Simulation summary

r2SCAN+rVV10 gives the reaction C8H17S* → C8H16 + SH* at a full inhibitor layer of 1-octanethiol (bound by OctSH → C8H17S* + ½ H2; 6.1 per nm²) on bare W(110) (1.48 nm² cell) (remark: this method missed its lab check on layers' densities and losses; a higher saddle may lie on the way; the saddle may be that of another motion) an activation barrier of 2.07 eV. RPBE//r2SCAN+rVV10 predicts that the reaction MoOCl4 → MoCl4* + O* (in which further bonds part too) on TiN(111) slab with F adatoms filling all the positions that would continue the N sublattice (0.93 nm² cell) (remark: r2SCAN+rVV10 missed its lab check on barriers; a structure isn't fully relaxed; includes a rearrangement of the surface; its electronic state is in doubt; other bonds change too; the path was followed in a higher electronic state; the saddle may be that of another motion) has an activation barrier (from the adsorbed state) of 0.53 eV. HSE06-D3(BJ)//r2SCAN+rVV10 gives the reaction N-H* + RuCp2 → N-Ru(C5H5)* + CpH (RuCp2 = bis(cyclopentadienyl)ruthenium) on β-Si3N4(0001) with 6.0 Cl and 6.0 NH per nm² (1.50 nm² cell) (remark: r2SCAN+rVV10 missed its lab check on barriers; a higher saddle may lie on the way) an activation barrier (from the adsorbed state) of 5.04 eV and a transition-state energy (relative to the separated reactants) of 4.53 eV. RPBE//r2SCAN+rVV10 gives the reaction RuO3(OH)* + H2 → RuHO2(OH)2* on disordered RuO2 layer on Ru(0001), with 3.8 OH per nm² (a model of ruthenium's native oxide), carrying the product of O-H* + RuO4 → O-RuO3(OH)* (1.57 nm² cell) (remark: not checked against measurements; its electronic state is in doubt; one patch of a glass that a learned potential made; the reference surface relaxed to a lower form; the surface rearranged as it relaxed) an activation barrier (from the adsorbed state) of 0.79 eV, a transition-state energy (relative to the separated reactants) of 1.18 eV and a reaction energy (from the separated reactants to the adsorbed products) of -0.18 eV. ωB97M-V//r2SCAN+rVV10 predicts that the reaction Ru(EtCp)* + H2 → RuH(EtCp)* + H* (with that H on an atom that held the fragment) on amorphous Al2O3 with 7.2 OH per nm², carrying the product of O-H* + Ru(EtCp)(dmpd) → O-Ru(EtCp)* + Hdmpd (1.11 nm² cell) (remark: not checked against measurements; a bond of the adsorbed molecule is much longer than in the gas; one patch of a glass that a learned potential made; the slab has a lower form) has an activation barrier (from the adsorbed state) of 1.03 eV. optB88-vdW//r2SCAN+rVV10 predicts that the reaction MoF5* + H2 → MoHF4* + HF on amorphous MoO3 with 4.1 OH per nm² (a model of molybdenum's native oxide), carrying the product of O-H* + MoF6 → O-MoF5* + HF (1.46 nm² cell) (remark: not checked against measurements; from a constrained structure, not a true saddle; one patch of a glass that a learned potential made; the precursor's own reaction is doubtful) has an activation barrier (from the adsorbed state) of 1.63 eV and a transition-state energy (relative to the separated reactants) of 1.52 eV. rev-vdW-DF2//r2SCAN+rVV10 gives the reaction MoOF3* + H2 → MoHOF2* + HF on amorphous HfO2 with 6.7 OH nm⁻² after the reaction O-H* + MoOF4 → O-MoOF3* + HF (1.19 nm² cell) (remark: not checked against measurements; an unconfirmed saddle; one patch of a glass that a learned potential made; the precursor's own reaction is doubtful) an activation barrier (from the adsorbed state) of 0.98 eV and a transition-state energy (relative to the separated reactants) of 0.91 eV. HSE06-D3(BJ)//r2SCAN+rVV10 predicts that the reaction Ru(C5H5)* + H2 → RuH(C5H5)* + H* (with that H on an atom that held the fragment) on amorphous WO3 with 4.1 OH per nm² (a model of tungsten's native oxide), carrying the product of O-H* + RuCp2 → O-Ru(C5H5)* + CpH (1.46 nm² cell) (remark: not checked against measurements; one patch of a glass that a learned potential made; the path was followed in a higher electronic state; the precursor's own reaction is doubtful) has an activation barrier (from the adsorbed state) of 1.08 eV, a transition-state energy (relative to the separated reactants) of 0.98 eV and a reaction energy (from the separated reactants to the adsorbed products) of 0.79 eV. r2SCAN+rVV10 gives the reaction Hf(NMe2)4 → Hf(NMe2)3* + NMe2* (Hf(NMe2)4 = tetrakis(dimethylamido)hafnium) on Ru(0001), with a full layer of H in fcc hollows (1.01 nm² cell) (remark: this method missed its lab check on barriers; from a constrained structure, not a true saddle) an activation barrier (from the adsorbed state) of 0.68 eV and a transition-state energy (relative to the separated reactants) of -0.49 eV. rev-vdW-DF2//r2SCAN+rVV10 gives the reaction Mo(cht)(CO)2* + H2 → Mo(cht)(CO)(H2)* + CO on Si(100)-(2×1), with one H on each dimer atom, carrying the product of Mo(cht)(CO)3 → Mo(cht)(CO)2* + CO (1.18 nm² cell) (remark: not checked against measurements; the saddle may be that of another motion) an activation barrier (from the adsorbed state) of 1.86 eV and a transition-state energy (relative to the separated reactants) of 1.80 eV. HSE06-D3(BJ)//r2SCAN+rVV10 predicts that the reaction Si-H* + Hf(MeCp)2Me(OMe) → Si-OMe* + HfH(MeCp)2Me (Hf(MeCp)2Me(OMe) = methoxo(methyl)bis(methylcyclopentadienyl)hafnium) on H-terminated 4H-SiC(0001) (one H per surface Si atom) (0.98 nm² cell) (remark: r2SCAN+rVV10 missed its lab check on barriers; a lower path may exist; on the hexagonally stacked one of this polytype's two terraces) has an activation barrier (from the adsorbed state) of 2.43 eV and a transition-state energy (relative to the separated reactants) of 1.61 eV. rev-vdW-DF2//r2SCAN+rVV10 predicts that the reaction O-H* + RuO4 → O-RuO3(OH)* on amorphous InGaZnO4 surface with an OH density of 6.9 nm⁻² (1.16 nm² cell) (remark: r2SCAN+rVV10 missed its lab check on barriers; one patch of a glass that a learned potential made; the slab has a lower form) has an activation barrier (from the adsorbed state) of 1.18 eV and a transition-state energy (relative to the separated reactants) of 0.54 eV.